monoclinic LaMoN3 (lanthanum molybdenum nitride) in P21/m, no. 11, +2% (001) biaxial strain by HSE06 => cell volume per atom 17.0 Å³/atom